DFT results

oxygen vacancy (V_O) close to the interface between amorphous SiO2 and amorphous InGaZnO4 (model 2), 3.2 Å into the a-InGaZnO4 from interface 1 by HISS (remark: one site in one model; the glass itself may hold the carrier; the defect moves or rebonds away from this site; a lower state of another sort isn't counted; an unsure charge correction; a lower structure may be missing; the same calculation in HSE06 missed its lab check) => E(+2/0) − E_V, with E_V of amorphous InGaZnO4 3.34 eV